First-principles data

At the r2SCAN linear response level, Cs2CrI3Br (Fmm2) (transition: Néel) shows a Curie-Weiss temperature by linear response of -2 K.